Calculated properties

DFT-PBE run on Ga2SSeTe, sheet finished: near-Fermi-level density of states (DOS, window half-width ≈ 0.2 eV) = 0.248 states/eV per atom
mBJ run on Sc2HfGeO7 (space group No. 36) finished: average electron effective mass = 3.81 mₑ
PET-MAD-S 1.6 (machine-learned potential) run on SnSi5Ge6 (space group No. 5), (010)-plane biaxial strain: -1% (remark: without LO-TO splitting) finished: highest-frequency Γ mode without LO–TO splitting = 406 cm-1
PET-OMAD-S (machine-learned potential) run on Ga2Al2GeO8 (space group No. 12), pressure: 1.5 GPa finished: volume per atom = 10 Å³ per atom
DFT-r2SCAN run on YAl3Sb4 (space group No. 25) finished: volume per atom = 31 Å³ per atom
DFT-r2SCAN run on BiTeF (space group No. 186) finished: computed energy gap = 1.2 eV
DFT-PBE run on HfWTi2O8 (space group No. 6) finished: computed energy gap = 0.0 eV
DFT-PBE run on Hf3Si3N8 (space group No. 6) finished: average electron effective mass = 0.60 mₑ